First-principles data

DFT (PBEsol) predicts that the band of the Ge-Cl stretch of Cl bonded to Ge (one mode per cell) at the reacting site before the step Cl* + H* → HCl(g) (at the two atoms of one dimer (Ge-Cl and Ge-H)) on slab of Si(001) with an otherwise unterminated 2×1 surface (simulation cell of 2.4 nm²) has a harmonic vibrational wavenumber ν̃ of 373 1/cm.

rev-vdW-DF2 predicts that the band of the bend of OH bonded to Si (mixed with the Si-O stretch of OH bonded to Si; motion of the slab's own bonds; the higher in wavenumber of 2 such; one mode per cell) at the reacting site after the step O-HfCl3* + H2O → O-HfCl2(OH)* + HCl (earlier: HfCl4 binds at O-H and loses Cl as HCl) on α-cristobalite SiO₂(101) surface with 4.9 single silanol groups per nm² (simulation cell of 1.6 nm²) (remark: such values missed their lab check in r2SCAN+rVV10; the product may have lower forms) has a harmonic vibrational wavenumber ν̃ of 978 1/cm.